{"compound": "ScAgI4", "space_group": "#82", "system": "at 3 GPa", "method": "PBEsol", "computed direct band gap [eV]": 2.431}
{"compound": "ordered RbNa0.5Li0.5ZnSe2", "space_group": "#21", "method": "evGW0@PBEsol", "computed direct band gap [eV]": 2.946}
{"compound": "ScInPbBr6", "space_group": "P312", "method": "r2SCANh", "computed direct band gap [eV]": 3.492}
{"compound": "β-beryllium oxide", "system": "+1.5% uniaxial strain along [100]", "measured": "unstrained BeO (wurtzite, P63mc): band gap = 10.59 eV", "method": "HISS", "computed direct band gap [eV]": 10.29}